First-principles data

W_Ni at the Σ5 (310)[001] STGB of CsCl-type NiAl, 1 solute atom per 0.78 nm² by PBEsol (remark: not checked against measurements) → solute binding energy at the most stable site relative to a substitutional site in bulk NiAl, negative if bound -1.34 eV